First-principles data

[LDA] ordered YAs0.25Sb0.75 (No. 65), Sn_As, 1 in every 4 substituted (remark: doubtful: it includes the strain energy of another functional's geometry): substitutional energy = 1.98 eV
[PBEsol] ScNi2Al3 (No. 194), Cu_Ni, 1 in every 16 substituted: substitutional energy = 0.88 eV
[PBEsol] Ni3Sn-type Mn3Sn, Zn_Sn, 1 in every 6 substituted: substitutional energy = 0.72 eV
[PBEsol] platinum(II) sulfide (No. 84), I_S, 1 in every 16 substituted: substitutional energy = 2.15 eV
[PBEsol] AuCu3Zn4 (No. 123), In_Zn, 1 in every 16 substituted: substitutional energy = 0.56 eV
[HSE06] CuBS2 (I-42d), Al substituting for B, 1 in 10 (remark: doubtful: it includes the strain energy of another functional's geometry): substitutional energy = -1.62 eV
[r2SCAN+SOC] Ti2Te3 (No. 148), P_Te, 1 in every 18 substituted (remark: doubtful: it includes the strain energy of another functional's geometry): substitutional energy = 0.00 eV
[PBEsol] Sc3GaCN (No. 164), Hf_Sc (next to 3 C), 1 in every 18 substituted: substitutional energy = -1.10 eV
[PET-OMat-S (machine-learned potential)] ε-ditungsten carbide, Br_C (site 1 of 2), 1 in every 9 substituted: substitutional energy = 6.90 eV
[HSE06] MgFeF4 (No. 15), Cl_F (next to 1 Fe and 2 Mg), 1 in every 16 substituted (remark: doubtful: it includes the strain energy of another functional's geometry): substitutional energy = 2.98 eV
[MACE-MPA-0 (machine-learned potential)] NiCu6Al (No. 123), Pt_Cu (next to 2 Al, 8 Cu and 2 Ni), 1 in every 24 substituted: substitutional energy = -0.88 eV
[r2SCAN+rVV10] K2PdNiH6 (No. 164), Cu_Ni, 1 in every 6 substituted (remark: doubtful: it includes the strain energy of another functional's geometry): substitutional energy = 0.89 eV
[MACE-MPA-0 (machine-learned potential)] SnGeSi10 (No. 25), Co_Si (site 7 of 10), 1 in every 20 substituted: substitutional energy = 1.09 eV
[r2SCAN+D3(BJ)] Hf2Ge3SiN8 (Cm), In substituting for Ge (3-fold site), 1 in 6: substitutional energy = 1.36 eV
[r²SCAN] Zr6RhAl2 (No. 189), Hg_Al, 1 in every 6 substituted (remark: doubtful): substitutional energy = 0.77 eV
[r²SCAN] KGa3 (F222), Ge substituting for Ga (4-fold site), 1 in 18: substitutional energy = 0.67 eV
[LDA] Mg9GaSn2 (No. 123), Al_Sn, 1 in every 8 substituted (remark: doubtful: it includes the strain energy of another functional's geometry): substitutional energy = 0.55 eV
[PET-MAD-S 1.6 (machine-learned potential)] La2Ni4AlP3 (No. 115), Hg_Al, 1 in every 4 substituted: substitutional energy = 1.52 eV
[r2SCAN+rVV10] Ir2Pt (No. 139), Ga_Pt, 1 in every 9 substituted: substitutional energy = -1.07 eV
[r²SCAN] τ-MnAl (P4/mmm), Sb substituting for Mn, 1 in 16: substitutional energy = 2.30 eV
[PET-MAD-S 1.6 (machine-learned potential)] Ba2WInO6 (No. 225), La_Ba, 1 in every 8 substituted: substitutional energy = 0.64 eV
[r²SCAN] ScHfIr2 (No. 123), Ag_Ir, 1 in every 16 substituted: substitutional energy = 1.83 eV
[optB88-vdW] RuRh5Al6 (Immm), Sn substituting for Al (next to 6 Rh and 2 Ru), 1 in 12 (remark: doubtful: it includes the strain energy of another functional's geometry): substitutional energy = 2.18 eV
[PBEsol] ThPbI6 (No. 163), Cl_I, 1 in every 24 substituted: substitutional energy = -0.79 eV